Calculated properties

Formula  Theory  Remark  Relative energy of substitutional Ta, referenced to the most stable Ta state there [eV]  Energy of the Ta–vacancy pair on the Ru lattice sites above the Ta ground-state configuration there [eV]
bulk diffusion of Ta in Ru  GGA-PBEsol  the same calculation in r2SCAN missed its lab check  0.00  2.92